At the r²SCAN level, Zr4Ga2Al9Si [Pmmm] shows an absorptive part ε2 of the interband dielectric function averaged from 800 to 2500 nm of 26. At the r²SCAN level, ThNiSiH [P3m1] shows an absorptive part ε2 of the interband dielectric function averaged from 800 to 2500 nm of 24. At the r²SCAN level, Ir8In [I4/mmm] shows an absorptive part ε2 of the interband dielectric function averaged from 800 to 2500 nm of 94. According to r²SCAN, Mg2RhAu5 [Pbam] has an absorptive part ε2 of the interband dielectric function averaged from 800 to 2500 nm of 54. According to r²SCAN, CaCo3B2 [P6/mmm] has an absorptive part ε2 of the interband dielectric function averaged from 800 to 2500 nm of 27. According to r2SCAN+rVV10, Y2ZnBi4 [P-4m2] has an absorptive part ε2 of the interband dielectric function averaged from 800 to 2500 nm of 21. According to r²SCAN, Ca2Ni3AlP4 [P-4m2] has an absorptive part ε2 of the interband dielectric function averaged from 800 to 2500 nm of 20. At the r²SCAN level, V6Mo5As [Immm] shows an absorptive part ε2 of the interband dielectric function averaged from 800 to 2500 nm of 64. At the r²SCAN level, Pd4Cu5Au2 [C2/m] shows an absorptive part ε2 of the interband dielectric function averaged from 800 to 2500 nm of 29. According to r²SCAN, Ta4Ir5Ga [Pmmm] has an absorptive part ε2 of the interband dielectric function averaged from 800 to 2500 nm of 27. According to r²SCAN, MgAu5Zn2 [Fmm2] has an absorptive part ε2 of the interband dielectric function averaged from 800 to 2500 nm of 38. At the r²SCAN level, Nb2Ru2Zn [Cmcm] shows an absorptive part ε2 of the interband dielectric function averaged from 800 to 2500 nm of 39. According to r²SCAN, SrCuGe [Imm2] has an absorptive part ε2 of the interband dielectric function averaged from 800 to 2500 nm of 13. At the r²SCAN level, Sc5Ru4Cd [P4/mmm] shows an absorptive part ε2 of the interband dielectric function averaged from 800 to 2500 nm of 16. At the r²SCAN level, Mg3PdAu4 [P4/mmm] shows an absorptive part ε2 of the interband dielectric function averaged from 800 to 2500 nm of 36. According to r2SCAN+rVV10, LaIn2SnTe4 [P2/m] has an absorptive part ε2 of the interband dielectric function averaged from 800 to 2500 nm of 9.6. According to r²SCAN, Fe2PtCu [I4/mmm] has an absorptive part ε2 of the interband dielectric function averaged from 800 to 2500 nm of 34. At the r²SCAN level, NbAu8Al2 [C2/m] shows an absorptive part ε2 of the interband dielectric function averaged from 800 to 2500 nm of 55. At the r²SCAN level, Zr3SiN [Cmcm] shows an absorptive part ε2 of the interband dielectric function averaged from 800 to 2500 nm of 31. At the r²SCAN level, Nd3Ag4Sn4 [Immm] shows an absorptive part ε2 of the interband dielectric function averaged from 800 to 2500 nm of 21. At the r²SCAN level, Y2Rh2Zn [C2/c] shows an absorptive part ε2 of the interband dielectric function averaged from 800 to 2500 nm of 35. According to r²SCAN, NbIr6Zn5 [Cmmm] has an absorptive part ε2 of the interband dielectric function averaged from 800 to 2500 nm of 22. According to r²SCAN, Mg3RhSn [Cmcm] has an absorptive part ε2 of the interband dielectric function averaged from 800 to 2500 nm of 28. At the r²SCAN level, Mo2Fe3Ge [R-3m] shows an absorptive part ε2 of the interband dielectric function averaged from 800 to 2500 nm of 47. According to r²SCAN, Cu5Au [P4/mmm] has an absorptive part ε2 of the interband dielectric function averaged from 800 to 2500 nm of 15. According to r²SCAN, LaRh2SnP [P4/nmm] has an absorptive part ε2 of the interband dielectric function averaged from 800 to 2500 nm of 29. At the r²SCAN level, Ba2AuGe [Cmcm] shows an absorptive part ε2 of the interband dielectric function averaged from 800 to 2500 nm of 17. At the r²SCAN level, La3Ge4 [Cmcm] shows an absorptive part ε2 of the interband dielectric function averaged from 800 to 2500 nm of 27. At the r²SCAN level, Ti3PtN [Cmcm] shows an absorptive part ε2 of the interband dielectric function averaged from 800 to 2500 nm of 41. At the r²SCAN level, Y2Rh3Ir3B4 [P2/m] shows an absorptive part ε2 of the interband dielectric function averaged from 800 to 2500 nm of 29. According to r²SCAN, CoSn4 [P3_121] has an absorptive part ε2 of the interband dielectric function averaged from 800 to 2500 nm of 51. According to r²SCAN, Sc4Rh2PdAg [R-3m] has an absorptive part ε2 of the interband dielectric function averaged from 800 to 2500 nm of 28.